Q: What does PBEsol give for Cs2AgCoCl6 [P-3m1] (on the lattice of Rb2AgCoCl6)?
A: The elastic constant C33 is 29.98 GPa, the elastic constant C44 is 1.67 GPa and the isotropic Poisson ratio (VRH) is 0.304.

Task: estimate the PBEsol result for SnGeSeTe [No. 160].
Answer: elastic constant C33 56.01 GPa, elastic constant C44 39.63 GPa, isotropic Poisson ratio (VRH) 0.228, aggregate compressional wave velocity VP 3.667 km s⁻¹, polycrystalline transverse sound velocity 2.176 km s⁻¹ and elastic Debye temperature θD 241.1 K

Q: What does HSE06 give for MgY3Ga2 [P4/mmm]?
A: The elastic constant C33 is 86.81 GPa, the elastic constant C44 is 57.40 GPa, the isotropic Poisson ratio (VRH) is 0.229, the aggregate compressional wave velocity VP is 4.739 km s⁻¹, the polycrystalline transverse sound velocity is 2.810 km s⁻¹ and the elastic Debye temperature θD is 320.6 K.

Q: What does HSE06 give for zirconium digermanide [No. 180]?
A: The elastic constant C33 is 336.8 GPa, the elastic constant C44 is 76.41 GPa, the isotropic Poisson ratio (VRH) is 0.190, the aggregate compressional wave velocity VP is 5.900 km s⁻¹, the polycrystalline transverse sound velocity is 3.652 km s⁻¹ and the elastic Debye temperature θD is 458.1 K.

Q: What does r2SCAN give for Sr2CuO2I [R-3m]?
A: The elastic constant C33 is 85.96 GPa, the elastic constant C44 is 16.83 GPa, the isotropic Poisson ratio (VRH) is 0.322, the aggregate compressional wave velocity VP is 4.114 km s⁻¹, the polycrystalline transverse sound velocity is 2.110 km s⁻¹ and the elastic Debye temperature θD is 243.8 K.

Q: What does r2SCAN give for Ba4HgPb2 [No. 166] (in the Sr4HgPb2 lattice)?
A: The elastic constant C33 is 60.66 GPa, the elastic constant C44 is 13.41 GPa, the isotropic Poisson ratio (VRH) is 0.336, the aggregate compressional wave velocity VP is 2.842 km s⁻¹, the polycrystalline transverse sound velocity is 1.414 km s⁻¹ and the elastic Debye temperature θD is 140.8 K.

Task: estimate the PBEsol result for RbLiMgSe2 [No. 119].
Answer: elastic constant C33 37.64 GPa, elastic constant C44 8.37 GPa, isotropic Poisson ratio (VRH) 0.260, aggregate compressional wave velocity VP 3.444 km s⁻¹, polycrystalline transverse sound velocity 1.962 km s⁻¹ and elastic Debye temperature θD 220.3 K

Task: estimate the rVV10 result for In3Se4 [No. 166].
Answer: elastic constant C33 48.42 GPa, elastic constant C44 12.76 GPa and isotropic Poisson ratio (VRH) 0.304

Task: estimate the r2SCAN result for Ga2Al2NP3 [P3m1].
Answer: elastic constant C33 229.0 GPa, elastic constant C44 48.37 GPa, isotropic Poisson ratio (VRH) 0.272, empirically estimated Vickers hardness 8.299 GPa, aggregate compressional wave velocity VP 7.068 km s⁻¹ and polycrystalline transverse sound velocity 3.955 km s⁻¹

Task: estimate the rev-vdW-DF2 result for LiCuBi2O2S2 [No. 115].
Answer: elastic constant C33 100.6 GPa, elastic constant C44 35.95 GPa, median energy of optical transitions 4.183 eV, isotropic Poisson ratio (VRH) 0.294, aggregate compressional wave velocity VP 4.232 km s⁻¹ and polycrystalline transverse sound velocity 2.286 km s⁻¹

Task: estimate the PBEsol result for Li3BiO4 [I-42m].
Answer: elastic constant C33 74.06 GPa, elastic constant C44 43.65 GPa and isotropic Poisson ratio (VRH) 0.321

Task: estimate the PBEsol result for ReCu2Zn [No. 123].
Answer: elastic constant C33 220.2 GPa, elastic constant C44 108.9 GPa, highest zone-center phonon frequency of the computed cell 233.6 cm-1, isotropic Poisson ratio (VRH) 0.364, aggregate compressional wave velocity VP 4.707 km s⁻¹ and polycrystalline transverse sound velocity 2.174 km s⁻¹

Q: What does r2SCAN give for PbGeSeO6 [P312] (on the lattice of PbGeTeO6)?
A: The elastic constant C33 is 113.2 GPa, the elastic constant C44 is 37.91 GPa, the isotropic Poisson ratio (VRH) is 0.258, the aggregate compressional wave velocity VP is 5.096 km s⁻¹, the polycrystalline transverse sound velocity is 2.909 km s⁻¹ and the elastic Debye temperature θD is 402.0 K.

Q: What does SG4 give for Y3Os2Au [No. 123]?
A: The elastic constant C33 is 155.7 GPa, the elastic constant C44 is 55.58 GPa, the isotropic Poisson ratio (VRH) is 0.317, the aggregate compressional wave velocity VP is 4.031 km s⁻¹, the polycrystalline transverse sound velocity is 2.087 km s⁻¹ and the elastic Debye temperature θD is 255.7 K.

Q: What does r2SCAN give for Ca4Se3 [No. 166]?
A: The elastic constant C33 is 78.66 GPa, the elastic constant C44 is 21.62 GPa, the isotropic Poisson ratio (VRH) is 0.245, the aggregate compressional wave velocity VP is 4.750 km s⁻¹, the polycrystalline transverse sound velocity is 2.760 km s⁻¹ and the elastic Debye temperature θD is 296.8 K.

Q: What does PBEsol give for NaNi2Ga [No. 194]?
A: The elastic constant C33 is 47.02 GPa, the elastic constant C44 is 7.15 GPa and the isotropic Poisson ratio (VRH) is 0.269.